Simulation summary

| Formula | Case | Theory | Remark | Result |
|---|---|---|---|---|
| amorphous oxide of Ga and Zn in the atomic ratio 1:2 | O atom (bonded to 1 Ga and 2 Zn; 3.03 Å from the defect) at an O vacancy holding two H (charge 0; as two H on metals; the missing O was bonded to 1 Ga and 3 Zn; nearest metals Zn at 2.0 Å, Ga at 2.2 Å, Zn at 2.3 Å, Zn at 2.3 Å and Ga at 3.3 Å) | LAK on r²SCAN geometries | such values missed their lab check; a learned potential made the glass | nuclear quadrupole coupling constant C_Q of ¹⁷O 5.15 MHz |
| amorphous oxide of In and Ga in the atomic ratio 1:1 | O atom (bonded to 2 In and 1 Ga; 3.03 Å from the defect) at interstitial H (charge -1; as H on metal; nearest metals In at 1.8 Å, In at 2.1 Å, In at 3.1 Å, Ga at 3.3 Å and Ga at 3.3 Å) | LAK on r²SCAN geometries | such values missed their lab check; a learned potential made the glass; usually not the lowest form at this charge; includes a lasting rearrangement of the glass | nuclear quadrupole coupling constant C_Q of ¹⁷O 4.61 MHz |
| low-density amorphous InGaZnO₄ (5.24 g/cm³) | O atom (bonded to 3 In; 3.66 Å from the defect) at interstitial H (charge -1; as a hydroxyl; nearest metals Zn at 2.6 Å, In at 2.7 Å, Ga at 3.4 Å, Ga at 3.5 Å and Zn at 3.6 Å) | LAK on r²SCAN geometries | such values missed their lab check; a learned potential made the glass; metals trap two of the electrons, and in HSE06 such forms are almost never as stable as charge +1; includes a lasting rearrangement of the glass | nuclear quadrupole coupling constant C_Q of ¹⁷O 4.08 MHz |
| amorphous In-Ga-Zn oxide (In:Ga:Zn = 2:1:1) | O atom (neighbours Zn at 1.83 Å (which has 3 O), Zn at 1.95 Å (5 O), Zn at 1.97 Å (4 O); 2.78 Å from the defect) at interstitial H (charge -1; as H on metal; nearest metals In at 1.8 Å, In at 2.7 Å, Zn at 2.8 Å, Zn at 2.9 Å and Zn at 3.5 Å) | LAK on r²SCAN geometries | such values missed their lab check; a learned potential made the glass; usually not the lowest form at this charge | nuclear quadrupole coupling constant C_Q of ¹⁷O -3.86 MHz; EFG asymmetry parameter η 0.68 |
| a-InGaZnO (In:Ga:Zn = 4:1:1) | O atom (bonded to 3 In at 2.04 to 2.18 Å), defect-free, melt-quenched sample 6 | LAK on r²SCAN geometries | such values missed their lab check; a learned potential made the glass | nuclear quadrupole coupling constant C_Q of ¹⁷O 5.33 MHz |
| amorphous oxide of In and Zn in the atomic ratio 1:2 | O atom (bonded to 1 In and 3 Zn; 3.82 Å from the defect) at an O vacancy (charge +2; the missing O was bonded to 2 In and 2 Zn; nearest metals Zn at 2.2 Å, Zn at 2.7 Å, In at 2.8 Å, In at 3.0 Å and Zn at 3.1 Å) | r²SCAN | such values missed their lab check; a learned potential made the glass | nuclear quadrupole coupling constant C_Q of ¹⁷O -1.30 MHz; EFG asymmetry parameter η 0.17 |
| a-InGaZnO (In:Ga:Zn = 2:1:3) | O atom (bonded to 2 In, 1 Ga and 1 Zn at 1.88 to 2.23 Å), defect-free, melt-quenched sample 5 | LAK on r²SCAN geometries | such values missed their lab check; a learned potential made the glass | nuclear quadrupole coupling constant C_Q of ¹⁷O -1.76 MHz |
| a-InGaZnO (In:Ga:Zn = 1:1:2) | O atom (bonded to 1 In, 1 Ga and 1 Zn; 2.51 Å from the defect) at an O vacancy holding one H (charge -1; as H on metal; the missing O was bonded to 1 In, 1 Ga and 1 Zn; nearest metals Ga at 1.7 Å, In at 2.2 Å, Zn at 2.4 Å, Zn at 3.1 Å and Zn at 3.2 Å) | LAK on r²SCAN geometries | such values missed their lab check; a learned potential made the glass; it may ionize in a larger cell; metals trap two of the electrons, and in HSE06 such forms are almost never as stable as charge +1 | nuclear quadrupole coupling constant C_Q of ¹⁷O 4.79 MHz |
| amorphous In-Ga-Zn oxide (In:Ga:Zn = 2:3:1) | O atom (bonded to 2 In and 1 Ga; 2.75 Å from the defect) at interstitial H (charge -1; as H on metal; nearest metals In at 1.8 Å, Zn at 1.9 Å, Ga at 2.3 Å, In at 2.6 Å and In at 3.5 Å) | LAK on r²SCAN geometries | such values missed their lab check; a learned potential made the glass; usually not the lowest form at this charge; includes a lasting rearrangement of the glass | nuclear quadrupole coupling constant C_Q of ¹⁷O 3.67 MHz |
| amorphous In-Ga oxide (In:Ga = 1:2) | O atom (bonded to 3 Ga; 3.68 Å from the defect) at an O vacancy (charge +2; the missing O was bonded to 3 Ga; nearest metals Ga at 1.9 Å, Ga at 2.2 Å, Ga at 2.6 Å, In at 2.8 Å and Ga at 3.1 Å) | LAK on r²SCAN geometries | such values missed their lab check; a learned potential made the glass; includes a lasting rearrangement of the glass | nuclear quadrupole coupling constant C_Q of ¹⁷O 3.68 MHz |
| amorphous oxide of Ga and Zn in the atomic ratio 2:1 | O atom (bonded to 2 Ga and 2 Zn; 3.71 Å from the defect) at interstitial H (charge +1; as a hydroxyl; nearest metals Zn at 2.3 Å, Ga at 2.4 Å, Zn at 2.5 Å, Ga at 2.7 Å and Ga at 3.2 Å) | r²SCAN | such values missed their lab check; a learned potential made the glass; includes a lasting rearrangement of the glass | nuclear quadrupole coupling constant C_Q of ¹⁷O 3.07 MHz; EFG asymmetry parameter η 0.62 |
| a-InGaZnO (In:Ga:Zn = 1:3:6) | O atom (bonded to 1 In, 1 Ga and 2 Zn at 1.89 to 2.36 Å), defect-free, melt-quenched sample 6 | r²SCAN with semicore states | such values missed their lab check; a learned potential made the glass | nuclear quadrupole coupling constant C_Q of ¹⁷O 3.42 MHz |